Calculated properties

Crystal, Symmetry, Case, Theory, ⟨d_NN⟩ [Å], Slab thickness between the outermost nuclei [Å], min. internuclear distance [Å]
Zn2Al3 intermetallic, Immm, "(010) face, 7.1 Å thick", GGA-PBEsol, 2.746, 5.485, 2.742
VO2(R), -, "(100) face, 9.1 Å thick", GGA-PBEsol, 1.827, 8.759, 1.746
iridium platinum germanide IrPtGe2, Pmc2_1, "(010) face, 12.6 Å thick", GGA-PBE, 2.467, 11.09, 2.432
zirconium vanadium carbide ZrVC2, P4/mmm, "(110) face, 4.4 Å thick", GGA-PBEsol, 2.062, 2.339, 1.927